{"formula": "Sn2CdSeTe2", "sg": "P21/m", "xc": "DFT-PBE", "shortest interatomic contact [Å]": 2.858}
{"formula": "CdSc2O4", "sg": "Fd-3m", "case": "neutral Sc vacancy (VSc), calculated in a cell of 28 atoms", "xc": "DFT (LDA)", "calculated largest gap near E_F [eV]": 2.770, "calculated E_LUMO − E_HOMO [eV]": 0.000}
{"formula": "(100)-oriented FeCo2Ni surface", "sg": "I-4m2", "case": "film thickness 7.0 Å", "xc": "DFT-PBEsol", "total magnetic moment per atom [Bohr magnetons per atom]": 1.71}
{"formula": "Zr3TiC4", "sg": "Pm-3m", "case": "neutral Ti-on-Zr antisite, 32-atom cell", "xc": "DFT-PBEsol", "DOS near E_F (about ±0.4 eV) [states/eV per atom]": 0.166}
{"formula": "WSSe", "sg": "R3m", "xc": "PBE+D3(BJ)", "ΔE_f [eV atom⁻¹]": -0.74}
{"formula": "α-MgCl2", "sg": "R-3m", "case": "sheet, 3 layers", "xc": "DFT-HSE06", "calculated lowest direct bandgap [eV]": 7.300, "experimental value": "bulk MgCl2 (R-3m): band gap = 9.2 eV"}
{"formula": "ordered Ba0.5Sr0.5F2", "sg": "R-3m", "xc": "PET-MAD-S 1.6 (machine-learned potential)", "ΔE_f [eV atom⁻¹]": -4.23}
{"formula": "TiTaO4", "sg": "I41md", "case": "(110) surface, 7.1 Å film", "xc": "DFT-PBE", "total magnetic moment per atom [Bohr magnetons per atom]": 0.03}
{"formula": "monteponite (cadmium oxide)", "case": "(001) surface, film thickness 7.0 Å", "xc": "PW91", "remark": "doubtful", "WF [eV]": 4.85}
{"formula": "trigonal cesium antimony bromide", "sg": "P-3m1", "case": "Pb dopant on a Sb site (PbSb), substituted fraction x = 1/4", "xc": "DFT-r2SCAN", "substitution energy E_sub [eV]": -0.09}
{"formula": "1T-chromium ditelluride", "case": "2D form, number of layers: 4", "xc": "LDA (VWN)", "DOS near E_F (about ±0.2 eV) [states/eV per atom]": 0.585, "spin polarization P close to the Fermi level [%]": 56.16, "max. atomic spin moment m_s [Bohr magnetons]": 2.612}
{"formula": "(100)-oriented Sr4PdPb surface", "sg": "Pmn2_1", "case": "film thickness 8.0 Å", "xc": "PET-OMAD-S (machine-learned potential)", "E_surf [J/m^2]": 0.35}
{"formula": "(010)-oriented PdNi3Si4 surface", "sg": "P2_1/m", "case": "film thickness 5.1 Å", "xc": "DFT-r2SCAN", "WF [eV]": 4.61}
{"formula": "MnNi3F8", "sg": "P2/m", "case": "neutral Ni vacancy (site 1 of 2), 24-atom cell", "xc": "DFT-PBEsol", "remark": "doubtful: the moment doesn't fit the electron count, so bands are partly filled on this k-mesh", "total spin moment per cell [Bohr magnetons]": 6.654, "max. atomic spin moment m_s [Bohr magnetons]": 3.868}
{"formula": "(11-20)-oriented ordered Ga0.8Al0.2As surface", "sg": "Cm", "case": "film thickness 8.1 Å", "xc": "DFT-PBEsol", "E_surf [J/m^2]": 0.70}
{"formula": "MoSeTe", "sg": "Pmn2_1", "case": "2D form, number of layers: 2", "xc": "PET-MAD-S 1.6+D3(BJ) (machine-learned potential)", "cleavage energy E_cl [J/m^2]": 0.36}